bare Mo(110), band of the C-O stretch of O bonded to C and two Mo (the 3rd highest in wavenumber of 3 such; one mode per cell) at the reacting site after the step Ru(dmbd)(CO)3 → Ru(dmbd)(CO)2* + CO* (dmbd = 2,3-dimethylbutadiene), 1.1 nm² cell | rev-vdW-DF2 (remark: the product may have lower forms) | average length of the stretching bonds: 1.349 Å
initially bare GaN(10-10) after substitution of 1.0 N per nm², each by 3 F, 0.99 nm² cell | r2SCAN+rVV10 | change in vacuum level on surface modification, aligned to the potential in the slab interior: 1.27 eV
a-HfO<sub>2</sub>-coated a-SiO<sub>2</sub>, O atom (bonded to 1 Si at 1.67 Å and 2 Hf at 2.03 to 2.25 Å; 2.9 Å from the defect's centre; 0.2 Å into the amorphous SiO2 from the interface) at an O vacancy with added F (charge +1; 1.2 Å into the amorphous HfO2 from the interface) in a stack | HSE06 (remark: one small model of the interface; includes a wider rearrangement of the stack) | O IAO charge (ground state): -0.83 e
tetragonal (P4mm) BaTiO<sub>3</sub>(001) sandwiched between short-circuited Pt(001) electrodes, 17 cation planes thick, ending in BaO, fcc Pt strained to fit the film, abrupt single-domain model, with Ca in place of all the outermost cations at its top interface, polarized away from the top interface, reached by spontaneous reversal from the opposite polarity, planes counted from the interface that the polarization points away from | r2SCAN+rVV10 (remark: not checked against measurements) | average Bader charge of the cations in cation plane 7: 1.56 e | average Bader charge of the cations in cation plane 8: 2.28 e | average Bader charge of the cations in cation plane 9: 1.56 e | average Bader charge of the cations in cation plane 10: 2.28 e | average Bader charge of the cations in cation plane 11: 1.56 e | average Bader charge of the cations in cation plane 12: 2.28 e
amorphous In-Ga-O with In:Ga = 1:1, O atom (bonded to 1 In and 2 Ga; 3.89 Å from the defect) at interstitial H (charge +1; as a hydroxyl; nearest metals Ga at 2.5 Å, In at 2.6 Å, In at 2.9 Å, Ga at 3.1 Å and Ga at 3.2 Å) | HSE06 on r2SCAN geometries (remark: such values missed their lab check; a learned potential made the glass) | NQCC C_Q for ¹⁷O: 4.81 MHz
disilicon dinitride oxide, N knock-on, sinoite structure, axes c < b < a, bonded to 3 Si, 200-atom cell at 0 K, kicked along [0.71 -0.33 1], 32° from pointing at a bonded neighbour, on a line that passes 0.9 Å from the Si atom 1.4 Å ahead | r2SCAN molecular dynamics (remark: this method missed its lab check in oxides) | displacement threshold energy E<sub>d</sub> for creating a stable defect of any kind: 28.4 eV | displacement threshold T<sub>d</sub> for generating any Frenkel pair: 28.4 eV
α-cristobalite SiO<sub>2</sub>(101) with a single-silanol density of 4.9 × 10^14 cm⁻², etch step (*O)2SiF2 + HF(g) + NH3(g) → (*O)SiF3 + *OH + NH3(g) (HF breaking the Si-O back bond, with NH3 as the proton's relay; once the site has reacted with 1 HF), 1.63 nm² cell | transition-state theory on HSE06-D3(BJ)//r2SCAN+rVV10 (remark: r2SCAN+rVV10 missed its lab check on barriers; a higher saddle may lie on the way; the products lie above the transition state) | log10 of the kinetic constant in s⁻¹ for the adsorbed molecule passing over the barrier at 25 °C: 2.7 | log10 of the kinetic constant in s⁻¹ for the adsorbed molecule passing over the barrier at 250 °C: 7.2 | log10 of the kinetic constant in s⁻¹ for the adsorbed molecule passing over the barrier at 600 °C: 9.6
silicon, complex of a boron substitutional and interstitial carbon, net spin 0 μB at charge +1 and 1 μB at charge 0 | r2SCAN (remark: one charge would lose its carrier to a band; this method missed its lab check) | ε(+1/0) − E<sub>v</sub>: -0.18 eV | E<sub>c</sub> − ε(+1/0): 0.96 eV
amorphous Ga-Zn-O with Ga:Zn = 1:2, Zn atom (bonded to 4 O; 2.52 Å from the defect) at an O vacancy holding two H (charge +2; as one H on metal and a hydroxyl; the missing O was bonded to 1 Ga and 3 Zn; nearest metals Ga at 1.7 Å, Zn at 2.3 Å, Zn at 2.8 Å, Zn at 3.0 Å and Zn at 3.4 Å) | r2SCAN (remark: such values missed their lab check; a learned potential made the glass) | C_Q (e²qQ/h) of ⁶⁷Zn: -19.1 MHz | electric field gradient asymmetry parameter: 0.69
clean 2×1-reconstructed Ge(001) surface, band of the bend of GeH bonded to three Ge (2 modes per cell) at the reacting site after the step SiH3CH3(g) → SiH2CH3* + H* (at the two atoms of one dimer (bare Ge and bare Ge)), 2.6 nm² cell | rev-vdW-DF2 (remark: not checked against measurements; the product may have lower forms) | infrared intensity per cell for polarization perpendicular to the surface: 0.3 km/mol
aluminum nitride, molybdenum on the aluminum site, net spin 1 μB at charge +2 and 2 μB at charge +1 | DD-r2SCAN | ε(+2/+1) − E<sub>v</sub>: 1.95 eV | E<sub>c</sub> − ε(+2/+1): 4.70 eV
Ti(N(CH3)2)2Cl2 adsorbed on Al-terminated Al3Ti(110) precovered with 17.1 H per nm², 1.4 nm² cell | optB88-vdW//rev-vdW-DF2 (remark: the same calculation in rev-vdW-DF2 missed its lab check on clean surfaces; the layer rearranges into a higher form than its reference, and a lower one may exist; the search may have missed a lower arrangement of the layer) | chemisorption or physisorption energy (negative if bound): -1.53 eV | change in E<sub>ads</sub> with respect to the pristine surface (positive = less strongly bound): 0.71 eV